| crystal | case | method | remark | result |
|---|---|---|---|---|
| bond scission of adsorbed WBr4 that gives WBr3* and Br* on tungsten (110) | - | rev-vdW-DF2 | this method missed its lab check; the barrier may be too low, as DFT didn't follow the whole path; a reactant or product has no intact minimum | energy barrier for the surface reaction from the adsorbed initial state 0.15 eV |
| the reaction CH* → C* + H* on Mo(110) | - | r2SCAN+rVV10//rev-vdW-DF2 | the same calculation in rev-vdW-DF2 missed its lab check | energy barrier for the surface reaction from the adsorbed initial state 1.18 eV |
| surface reaction CCC_ads → C2_ads + C<sub>ads</sub> over Ru(10-15) | - | r2SCAN+rVV10//rev-vdW-DF2 | the same calculation in rev-vdW-DF2 missed its lab check | energy barrier for the surface reaction from the adsorbed initial state 0.90 eV |
| formation of 2 N* from surface-bound N<sub>2</sub> on the (111) facet of Rh with NH already adsorbed at an areal density of 7.9 nm⁻² | supercell area of 1.01 nm² | RPBE//rev-vdW-DF2 | the layer rearranges into a higher form than its reference, and a lower one may exist; the reactant is unbound in this method, so this means little | energy barrier for the surface reaction from the adsorbed initial state 3.84 eV |
| reaction Ir(acac)(CO)2* → Ir(CO)2* + acac* on Ir(111) precovered with 1.2 acac per nm² | 1.61 nm² cell, acac: acetylacetonate | r2SCAN+rVV10//rev-vdW-DF2 | the same calculation in rev-vdW-DF2 missed its lab check on clean surfaces' barriers; the saddle has no imaginary mode on a rigid slab; DFT didn't follow the whole path | energy barrier for the surface reaction from the adsorbed initial state 0.98 eV; E<sub>a</sub>,app (from the gas-phase reactant) -2.34 eV; difference in gas-referenced transition-state energy between the covered and clean surfaces (covered − clean) 0.05 eV |
| CH<sub>3</sub>OH(ads) → CH<sub>2</sub>OH(ads) + H(ads) on Si-terminated C54-phase TiSi<sub>2</sub>(111) | - | r2SCAN+rVV10//rev-vdW-DF2 | the same calculation in rev-vdW-DF2 missed its lab check | energy barrier for the surface reaction from the adsorbed initial state 1.49 eV; E<sub>a</sub>,app (from the gas-phase reactant) 0.93 eV |
| splitting of adsorbed MoO<sub>2</sub>Cl<sub>2</sub> into adsorbed MoO<sub>2</sub>Cl and one chlorine adatom on the silicon-terminated (10-11) plane of hexagonal MoSi<sub>2</sub> | - | optB88-vdW//rev-vdW-DF2 | the same calculation in rev-vdW-DF2 missed its lab check | energy barrier for the surface reaction from the adsorbed initial state 0.17 eV; E<sub>a</sub>,app (from the gas-phase reactant) -3.15 eV |
| CH<sub>2</sub>NH<sub>2</sub>* fragmentation step giving CH<sub>2</sub>* + NH<sub>2</sub>* on a NiAl(110) slab with an Al/Ni mixed termination | - | RPBE//rev-vdW-DF2 | - | energy barrier for the surface reaction from the adsorbed initial state 1.22 eV |
| elementary step CH<sub>2</sub>C* → CH<sub>2</sub>* + C* on RhAl(110) with mixed Al/Rh termination | - | optB88-vdW//rev-vdW-DF2 | the same calculation in rev-vdW-DF2 missed its lab check | energy barrier for the surface reaction from the adsorbed initial state 2.23 eV |
| cleavage of chlorine from surface-bound AlCl3I, with AlCl2I and Cl both staying adsorbed, on Al3Ta(110) terminated by aluminum | - | r2SCAN+rVV10//rev-vdW-DF2 | the same calculation in rev-vdW-DF2 missed its lab check | energy barrier for the surface reaction from the adsorbed initial state 0.78 eV |
| surface reaction CH<sub>3</sub>(ads) → CH<sub>2</sub>(ads) + H(ads) on the Mo/N-terminated (001) plane of β-Mo<sub>2</sub>N | - | optB88-vdW//rev-vdW-DF2 | the same calculation in rev-vdW-DF2 missed its lab check | energy barrier for the surface reaction from the adsorbed initial state 0.70 eV |
| loss of one H atom from adsorbed CH<sub>3</sub>N(C)CHCH to the Al/Co-terminated CoAl(110) surface, leaving CH<sub>3</sub>N(C)CHC* and H* | - | optB88-vdW//rev-vdW-DF2 | the same calculation in rev-vdW-DF2 missed its lab check; the program warned about an electronic state | energy barrier for the surface reaction from the adsorbed initial state 0.27 eV |